1. ordered GeS0.25Se0.75 in Pm: r2SCAN+rVV10 cell volume per atom 23.0 Å^3/atom